Q: What does transition-state theory on PBEsol with r2SCAN+rVV10's prefactor give for a single Al adatom at a triangular-microfacet step edge (B step) on the (111) face of Au (remark: the same calculation in r2SCAN+rVV10 missed its lab check on barriers; the adatom is metastable, as it's lower once it enters or rearranges the surface)?
A: The rate per path of descending the step by a hop (25 °C) is 2.9e+07 s⁻¹, the rate per path of descending the step by a hop (100 °C) is 3.1e+08 s⁻¹, the rate per path of descending the step by a hop (250 °C) is 4.7e+09 s⁻¹ and the rate per path of descending the step by a hop (400 °C) is 2.1e+10 s⁻¹.

Q: What does HSE06 hybrid DFT give for substitutional C at the Si site near the interface between SiO2 and the polar faces of 4H-SiC (3.8 Å from the SiO2/4H-SiC(000-1) C-face interface (interface 2), on the 4H-SiC side) (remark: one site in one model; one charge is only metastable; its depth differs with its charge; this method missed its lab check)?
A: The transition level above valence band of 4H-SiC (+1/0) is -0.30 eV.